Mo(110)/m-HfO2(010)/Mo(110) MIM structure with 5.6 added oxygen atoms per nm², Hf atom (bonded to 6 O at 2.03 to 2.29 Å; 2.2 Å from the defect's centre; 3.2 Å into the monoclinic HfO2(010) from the electrode's outer plane) at an O vacancy (4.3 Å into the monoclinic HfO2(010) from the electrode's outer plane) in a stack by r2SCAN ΔSCF (remark: atoms' shifts narrowly missed their lab check; one small model of the interface; a lower structure may be missing; the oxide's binding energies are probably too high) -> difference of the Hf 4f binding energy from that of gaseous HfF4 (the solid's counted from the Fermi level, and the gas's from the vacuum level) -8.91 eV
monoclinic HfO2(010) film contacted on both sides by Pt(111), Hf atom (bonded to 7 O at 2.03 to 2.57 Å; bonded to the added O; 2.9 Å into the monoclinic HfO2(010) from the electrode's outer plane) at interstitial O (1.9 Å into the monoclinic HfO2(010) from the electrode's outer plane) in a stack by PBEsol ΔSCF on r2SCAN geometries (remark: atoms' shifts narrowly missed their lab check; one small model of the interface; the oxide's binding energies are probably too high) -> difference of the Hf 4f binding energy from that of gaseous HfF4 (the solid's counted from the Fermi level, and the gas's from the vacuum level) -9.33 eV